Calculated properties

## HfZr3O8 (Pmm2), -1% uniaxial strain along [010]
PET-MAD-S 1.6 (machine-learned potential) results
V/N: 11 A^3/atom

## monoclinic CuTi2W2 (Cm)
EAM (force field) results
remark: doubtful: it relaxed to a cell whose proportions differ from the given one's by over 8%
isotropic shear modulus μ (Hill approximation): 76.35 GPa
E_Hill: 200.8 GPa
Poisson's ratio (Voigt–Reuss–Hill average): 0.315
longitudinal wave velocity of the polycrystalline aggregate: 5.073 km/s
polycrystalline transverse sound velocity: 2.636 km/s
elastic Debye temperature θD: 349.1 K